r2SCAN, from the optical spectrum run on SrIn₃ (space group Pm-3m) finished: plasma energy of the free electrons = 6.91 eV
r2SCAN, from the optical spectrum run on Y₃Sc₆Tl₂PbC₃ (space group P4/mmm), wavelength: 633, thickness: 10 finished: plasma energy of the free electrons = 1.72 eV
r2SCAN, from the optical spectrum run on Pd2CuSn (space group I4/mmm) finished: plasma energy of the free electrons = 7.78 eV
PBEsol, from the optical spectrum run on Co₂AlB₂ (space group Cmmm), wavelength: 450, thickness: 10 finished: plasma energy of the free electrons = 4.60 eV
r2SCAN+rVV10, from the optical spectrum run on ScHf₂Se₆ (space group P-31m) finished: plasma energy of the free electrons = 2.83 eV
r2SCAN+rVV10, from the optical spectrum run on Sc₃Hg₃CN (space group P3m1) finished: plasma energy of the free electrons = 3.95 eV
r2SCAN, from the optical spectrum run on BaMgGe₄ (space group P6/mmm) finished: plasma energy of the free electrons = 5.50 eV
r2SCAN+rVV10, from the optical spectrum run on Sr₃Mg₂Au₂Te₂ (space group R-3m) finished: plasma energy of the free electrons = 2.57 eV
r2SCAN, from the optical spectrum run on Nb₂In₇C (space group R-3m) finished: plasma energy of the free electrons = 5.24 eV
r2SCAN, from the optical spectrum run on Ba₂Pd₄Sb₂Se (space group P-3m1) finished: plasma energy of the free electrons = 3.37 eV
r2SCAN+rVV10, from the optical spectrum run on InTaS2 (space group P-6m2) finished: plasma energy of the free electrons = 3.62 eV
r2SCAN, from the optical spectrum run on YZrSe₂ (space group R-3m) finished: plasma energy of the free electrons = 4.07 eV